Computed values

Formula; Space group; System; Functional; Remark; ²⁵Mg isotropic hyperfine coupling constant [MHz]; Axial component b of the ²⁵Mg hyperfine tensor (A_∥ = A_iso + 2b) [MHz]
AlN; -; Mg–Ti defect pair (Mg_Al–Ti_Al), charge -1, spin 1/2, about Cs symmetry, nucleus: Mg with 4 N at 2.01 to 2.07 Å, part of the defect, 3.0 Å from the atom with the most spin; PBEsol on HSE06 geometries; the isotropic part lacks core polarization; 0.23; -0.15
θ-Al2O3; C2/m; Mg on Al's site next to interstitial H, charge +1, spin 1/2, on the Al site with 6 O at a mean 1.93 Å, about C1 symmetry, nucleus: Mg with 6 O at 1.94 to 2.17 Å, part of the defect, 2.11 Å from the atom with the most spin; DD-PBE0 on HSE06 geometries; "HSE06, which gave the structure, may spread the hole too far; the isotropic part lacks core polarization"; 2.03; -0.29
MgO; -; Sc–Sc defect pair (Sc_Mg–Sc_Mg), charge 0, spin 1, about D2h symmetry, nucleus: Mg with 6 O at 2.08 to 2.15 Å, 2.95 Å from the atom with the most spin, mean of 4 alike; PBEsol on HSE06 geometries; the isotropic part lacks core polarization; -0.71; -0.22
GaN; -; Mg–Zn defect pair (Mg_Ga–Zn_Ga), charge -1, spin 1/2, about C1 symmetry, nucleus: Mg with 4 N at 2.01 to 2.10 Å, part of the defect, 2.1 Å from the atom with the most spin; DD-PBE0 on HSE06 geometries; the isotropic part lacks core polarization; 3.13; -1.22
beta-Si3N4; -; Mg–Si defect pair (Mg_Si–Si_N), charge 0, spin 1/2, on the N site with 3 Si at a mean 1.73 Å, about Cs symmetry, nucleus: Mg with 3 N at 2.12 to 2.18 Å and 1 Si at 2.45 Å, part of the defect, 2.53 Å from the atom with the most spin; DD-PBE0 on HSE06 geometries; the isotropic part lacks core polarization; 4.06; -3.41
GaP; -; Mg–vacancy defect pair (Mg_Ga–V_P), charge -3, spin 1/2, about Cs symmetry, nucleus: Mg with 3 P at 2.59 to 2.64 Å and 3 Ga at 2.80 to 2.95 Å, part of the defect, 2.94 Å from the atom with the most spin; DD-PBE0 on HSE06 geometries; the isotropic part lacks core polarization; 0.98; -0.66
monoclinic HfO2; -; Mg–S defect pair (Mg_Hf–S_O), charge +1, spin 1/2, on the O site with 3 Hf at a mean 2.08 Å, about C1 symmetry, nucleus: Mg with 6 O at 2.00 to 2.47 Å and 1 S at 2.43 Å, part of the defect, 2.43 Å from the atom with the most spin; PBEsol on HSE06 geometries; "this charge is never the stable one; the isotropic part lacks core polarization"; 1.00; -0.16
hexagonal BN; -; Mg–H defect pair (Mg_B–H_i), at the measured lattice, charge -1, spin 1/2, about Cs symmetry, nucleus: Mg with 4 N at 1.95 to 2.25 Å and 1 H at 2.07 Å, part of the defect, 2.36 Å from the atom with the most spin; r²SCAN on HSE06 geometries; "this charge is never the stable one; the isotropic part lacks core polarization"; -52.8; -4.29
c-In2O3; -; Mg–Mo defect pair (Mg_In–Mo_In), charge +1, spin 1/2, on the In site with 6 O at a mean 2.18 Å and the In site with 6 O at a mean 2.19 Å, about C1 symmetry, nucleus: Mg with 5 O at 2.04 to 2.18 Å, part of the defect, 3.45 Å from the atom with the most spin; r²SCAN on HSE06 geometries; the isotropic part lacks core polarization; -0.52; -0.11
4H-SiC; P6_3mc; Cl–Mg defect pair (Cl_C–Mg_Si), 4H polytype, charge 0, spin 1/2, on the hexagonal site of C and the quasi-cubic site of Si, about C1 symmetry, nucleus: Mg with 3 C at 2.02 to 2.03 Å and 1 Cl at 2.32 Å, part of the defect, 3.87 Å from the atom with the most spin; DD-PBE0 on HSE06 geometries; the isotropic part lacks core polarization; 0.04; -0.07